DFT results

Rh4GaSi3 (R3) was studied in r²SCAN, from the Fermi surface, where its average plasma frequency ωp equals 3.03 eV.

Within r²SCAN, from the Fermi surface, NdIr3Si2 (Imma) is found to have an average plasma frequency ωp of 3.49 eV.